First-principles data

We ran GGA-PBE on MoP2 [C2/m, no. 12] and found that its density is 5.94 g/cc, its formation energy ΔEcp relative to the most competing phases is 25 meV per atom, its cohesion energy is 4.95 eV/atom and its D(EF) is 0.23 per eV per atom.

When LaFePt4 [Cmmm, no. 65] is calculated with r²SCAN, the density is 14.81 g/cc, the formation energy ΔEcp relative to the most competing phases is -3 meV per atom, the cohesion energy is 6.02 eV/atom and the D(EF) is 0.51 per eV per atom.

We ran r²SCAN on Pd5O2F6 [P-42m, no. 111] and found that its density is 6.32 g/cc, its formation energy ΔEcp relative to the most competing phases is 111 meV per atom, its cohesion energy is 3.47 eV/atom and its D(EF) is 0.27 per eV per atom.

We ran r²SCAN on Pt2RhSi [P4/mmm] (no spin) and found that its density is 15.37 g/cc, its cohesion energy is 5.76 eV/atom and its D(EF) is 0.54 per eV per atom.

When Ag2InAlSe4 [Pc] is calculated with r²SCAN+rVV10, the density is 5.39 g/cc, the formation energy ΔEcp relative to the most competing phases is 3 meV per atom and the cohesion energy is 3.54 eV/atom.

We ran r²SCAN on Y3V2N6 [I4/mmm, no. 139] and found that its density is 5.60 g/cc, its formation energy ΔEcp relative to the most competing phases is -12 meV per atom, its cohesion energy is 6.16 eV/atom and its D(EF) is 0.21 per eV per atom.

When NaBO2 [P21/c] is calculated with r²SCAN, the density is 2.13 g/cc, the formation energy ΔEcp relative to the most competing phases is 43 meV per atom and the cohesion energy is 5.63 eV/atom. Experiment gives NaBO2 (hexagonal, R-3c) a density of 2.46 g/cm³ (293 K).

When Ga4Si7Se4 [C2] is calculated with GGA-PBE, the density is 3.80 g/cc, the formation energy ΔEcp relative to the most competing phases is 68 meV per atom and the cohesion energy is 3.77 eV/atom.